DFT results

tetragonal Y<sub>2</sub>Ir<sub>5</sub>InGa<sub>2</sub> (space group P4/mbm, no. 127) by r²SCAN => enthalpy of formation -0.68 eV atom⁻¹
monoclinic La<sub>5</sub>Ga<sub>4</sub> (space group C2/m, no. 12) by r²SCAN => enthalpy of formation -0.60 eV atom⁻¹
monoclinic Rb<sub>3</sub>La<sub>2</sub>PuSe<sub>6</sub> (space group C2/m, no. 12) by r²SCAN+rVV10 => enthalpy of formation -2.00 eV atom⁻¹
tetragonal Sr<sub>2</sub>Ag<sub>3</sub>GaGe<sub>4</sub> (space group P-4m2, no. 115) by r²SCAN => enthalpy of formation -0.32 eV atom⁻¹
tetragonal Y<sub>5</sub>Pd<sub>2</sub>Ag (space group I4/mcm, no. 140) by r²SCAN => enthalpy of formation -0.53 eV atom⁻¹
tetragonal Nb<sub>4</sub>MoSn<sub>2</sub>Si (space group I4/mcm, no. 140) by r²SCAN => enthalpy of formation -0.32 eV atom⁻¹
orthorhombic CsBa<sub>2</sub>NpO<sub>5</sub> (space group Immm, no. 71) by r²SCAN+U => enthalpy of formation -2.97 eV atom⁻¹
triclinic C<sub>18</sub>H<sub>18</sub>O<sub>2</sub> (space group P-1, no. 2) by r²SCAN+rVV10 => enthalpy of formation -0.14 eV atom⁻¹
monoclinic Ba<sub>8</sub>RhPt<sub>2</sub>Ag (space group P2/m, no. 10) by r²SCAN => enthalpy of formation -0.46 eV atom⁻¹
orthorhombic Ca<sub>3</sub>P (space group Pnma, no. 62) by r²SCAN+rVV10 => enthalpy of formation -0.76 eV atom⁻¹
rhombohedral Na<sub>4</sub>SmTm<sub>3</sub>Te<sub>8</sub> (space group R-3m, no. 166) by r²SCAN+rVV10 => enthalpy of formation -1.55 eV atom⁻¹
cubic MgNiRuAl (space group F-43m, no. 216) by r²SCAN => enthalpy of formation -0.40 eV atom⁻¹